First-principles data

r2SCAN gives the (110) surface of Al2SiSe [I-42d] (8.0 Å film) a theoretical lowest direct bandgap of 1.158 eV.
HSE12 gives a (100) slab of Cd₂HgTe₃ [No. 44] (film 9.2 angstroms in thickness) a theoretical lowest direct bandgap of 2.112 eV.
HSE06 gives KCdBiCl₆ [No. 149] a theoretical lowest direct bandgap of 4.997 eV.
MVS gives a (112̄0) slab of Pb₃Sn₂Se₅ [No. 166] (film 8.5 angstroms in thickness) a theoretical lowest direct bandgap of 1.341 eV.